Calculated properties

B2GP-PLYP-D3(BJ)//ωB97X-D3(BJ) run on gas-phase dissociative ionization e⁻ + toluene → C7H7 (SMILES Cc1[c]cccc1) + H⁺ + 2 e⁻ (remark: this method's mean absolute error is over its lab check's limit) finished: thermochemical reaction threshold ΔE(0 K) = 18.35 eV
ωB97M-V//ωB97X-D3(BJ) run on gas-phase ion-pair dissociation e⁻ + TaHCl → TaH⁺ + Cl⁻ + e⁻ (remark: not checked against measurements; a ground state's spin is unsure) finished: thermochemical reaction threshold ΔE(0 K) = 8.46 eV
ωB97M-V//ωB97X-D3(BJ) run on the gas-phase dissociative ionization e⁻ + HfCp(OMe)3 → HfCp(OMe)2⁺ + OCH3 + 2 e⁻ (remark: not checked against measurements) finished: thermochemical reaction threshold ΔE(0 K) = 10.44 eV
B2GP-PLYP-D3(BJ)//ωB97X-D3(BJ) run on the gas-phase dissociative electron attachment e⁻ + Al(nPr)Cl2 → AlCl2 + nPr⁻ (remark: not checked against measurements) finished: thermochemical reaction threshold ΔE(0 K) = 3.44 eV
B2GP-PLYP-D3(BJ)//ωB97X-D3(BJ) run on gas-phase dissociative electron attachment e⁻ + Rh(allyl)(CO) → Rh(CO)⁻ + allyl (remark: not checked against measurements) finished: thermochemical reaction threshold ΔE(0 K) = 1.49 eV
PBE0-D3(BJ)//ωB97X-D3(BJ) run on gas-phase dissociative electron attachment e⁻ + Hf(NMe2)3(OiPr) → Hf(NMe2)3⁻ + OiPr (remark: not checked against measurements) finished: thermochemical reaction threshold ΔE(0 K) = 5.06 eV
r²SCAN-D4//ωB97X-D3(BJ) run on V(CF₃)Cl₂⁺ (rearranged) + Cl + 2e⁻ channel in the electron ionization of gas-phase V(CF₃)Cl₃ (remark: not checked against measurements) finished: thermochemical reaction threshold ΔE(0 K) = 11.21 eV
B2GP-PLYP-D3(BJ)//ωB97X-D3(BJ) run on the gas-phase ion-pair formation e⁻ + Te(NH2)(NEtMe) → Te(NEtMe)⁺ + NH2⁻ + e⁻ (remark: not checked against measurements; a ground state's spin is unsure) finished: thermochemical reaction threshold ΔE(0 K) = 8.80 eV
r²SCAN-D4//ωB97X-D3(BJ) run on gas-phase dissociative ionization e⁻ + ZnCpEt → ZnEt⁺ + Cp + 2 e⁻ (remark: not checked against measurements) finished: thermochemical reaction threshold ΔE(0 K) = 9.98 eV
PBE0-D3(BJ)//ωB97X-D3(BJ) run on gas-phase ion-pair formation e⁻ + Nb(NtBu)H3 → NbH3⁻ + NtBu⁺ (rearranged) + e⁻ (remark: not checked against measurements; the double hybrid and the other functionals disagree) finished: thermochemical reaction threshold ΔE(0 K) = 10.31 eV
CCSD(T)//ωB97X-D3(BJ) run on gas-phase negative-ion formation process BrF + e⁻ → F⁻ + Br (remark: not checked against measurements) finished: thermochemical reaction threshold ΔE(0 K) = -0.85 eV
ωB97M-V//ωB97X-D3(BJ) run on gas-phase dissociative ionization e⁻ + GaMe2(OAc) → GaMe2⁺ + OAc + 2 e⁻ (remark: not checked against measurements) finished: thermochemical reaction threshold ΔE(0 K) = 10.96 eV
B2GP-PLYP-D3(BJ)//ωB97X-D3(BJ) run on the gas-phase ion-pair formation e⁻ + SO2Cl → SO2⁺ + Cl⁻ + e⁻ (remark: not checked against measurements) finished: thermochemical reaction threshold ΔE(0 K) = 9.11 eV
r²SCAN-D4//ωB97X-D3(BJ) run on LaCl₂⁺ + I + 2e⁻ channel in electron ionization of gaseous LaCl₂I (remark: not checked against measurements; includes a large, rough spin-orbit shift) finished: thermochemical reaction threshold ΔE(0 K) = 9.75 eV
ωB97M-V//ωB97X-D3(BJ) run on gas-phase dissociative ionization e⁻ + TaF4(OSiMe3) → TaF4 + OSiMe3⁺ (rearranged) + 2 e⁻ (remark: not checked against measurements) finished: thermochemical reaction threshold ΔE(0 K) = 11.39 eV
ωB97M-V//ωB97X-D3(BJ) run on gas-phase ion-pair formation e⁻ + NHMe → NMe⁺ (rearranged) + H⁻ + e⁻, parent molecule: methylaminyl radical (remark: not checked against measurements) finished: thermochemical reaction threshold ΔE(0 K) = 10.37 eV
CCSD(T)//ωB97X-D3(BJ) run on CFCl₂⁺ + H + 2e⁻ channel in electron ionization of gaseous CHFCl₂ finished: thermochemical reaction threshold ΔE(0 K) = 12.35 eV
B2GP-PLYP-D3(BJ)//ωB97X-D3(BJ) run on the gas-phase dissociative electron attachment e⁻ + CrOF2 → CrF2 + O⁻ (remark: not checked against measurements; spin-contaminated) finished: thermochemical reaction threshold ΔE(0 K) = 3.26 eV
ωB97M-V//ωB97X-D3(BJ) run on gas-phase ion-pair formation e⁻ + WMe → W⁺ + CH3⁻ + e⁻ (remark: not checked against measurements) finished: thermochemical reaction threshold ΔE(0 K) = 10.23 eV
PBE0-D3(BJ)//ωB97X-D3(BJ) run on SiBr₂I⁺ + H + 2e⁻ channel in electron ionization of gaseous SiHBr₂I (remark: not checked against measurements) finished: thermochemical reaction threshold ΔE(0 K) = 10.98 eV
ωB97M-V//ωB97X-D3(BJ) run on gas-phase dissociative electron attachment e⁻ + ZrCpF → ZrF⁻ + Cp (remark: not checked against measurements) finished: thermochemical reaction threshold ΔE(0 K) = 3.77 eV
CCSD(T)//ωB97X-D3(BJ) run on H atom elimination from GeHF upon gas-phase electron capture to leave the GeF⁻ anion (remark: not checked against measurements) finished: thermochemical reaction threshold ΔE(0 K) = 1.87 eV
PBE0-D3(BJ)//ωB97X-D3(BJ) run on O atom elimination upon electron attachment to isolated CO(OH)₂ yielding C(OH)₂⁻ as fragments held weakly together, parent molecule: carbonic acid (remark: not checked against measurements) finished: thermochemical reaction threshold ΔE(0 K) = 5.23 eV
B2GP-PLYP-D3(BJ)//ωB97X-D3(BJ) run on gas-phase dissociative electron attachment e⁻ + HfCp2Br → HfCpBr⁻ + Cp (remark: not checked against measurements) finished: thermochemical reaction threshold ΔE(0 K) = 4.04 eV
ωB97M-V//ωB97X-D3(BJ) run on SeOF₂⁺ + O + 2e⁻ channel in electron ionization of gaseous SeO₂F₂ (remark: not checked against measurements; unsure, as CCSD(T) disagrees) finished: thermochemical reaction threshold ΔE(0 K) = 13.82 eV
ωB97M-V//ωB97X-D3(BJ) run on dissociative ionization of gaseous Ir(OH)₂ by electron impact to give Ir(OH) + OH⁺ + 2 e⁻ (remark: not checked against measurements; a ground state's spin is unsure; spin-contaminated) finished: thermochemical reaction threshold ΔE(0 K) = 16.89 eV
B2GP-PLYP-D3(BJ)//ωB97X-D3(BJ) run on gas-phase ion-pair dissociation e⁻ + WCl₂Br₂ → WCl₂Br⁺ + Br⁻ + e⁻ (remark: not checked against measurements; a ground state's spin is unsure) finished: thermochemical reaction threshold ΔE(0 K) = 8.18 eV
ωB97M-V//ωB97X-D3(BJ) run on ZnH⁻ + NH₂ channel of dissociative attachment to ZnH(NH₂) in the gas phase (remark: not checked against measurements) finished: thermochemical reaction threshold ΔE(0 K) = 2.80 eV
B2GP-PLYP-D3(BJ)//ωB97X-D3(BJ) run on gas-phase dissociative electron attachment e⁻ + TeH(NEtMe) → Te(NEtMe)⁻ + H (remark: not checked against measurements) finished: thermochemical reaction threshold ΔE(0 K) = 0.83 eV
PBE0-D3(BJ)//ωB97X-D3(BJ) run on I atom elimination from InBrI upon gas-phase electron capture to leave the InBr⁻ anion (remark: not checked against measurements) finished: thermochemical reaction threshold ΔE(0 K) = 0.42 eV
CCSD(T)//ωB97X-D3(BJ) run on dissociative electron capture by gaseous P(O)H₂ to give P(O)H + H⁻ (remark: not checked against measurements) finished: thermochemical reaction threshold ΔE(0 K) = 1.28 eV
B2GP-PLYP-D3(BJ)//ωB97X-D3(BJ) run on gas-phase EI fragmentation pathway C₃F₆ + e⁻ → [C₂F₃]⁺ + CF₃ + 2e⁻, parent molecule: hexafluoropropene (remark: this method's mean absolute error is over its lab check's limit; a ground state's spin is unsure) finished: thermochemical reaction threshold ΔE(0 K) = 14.56 eV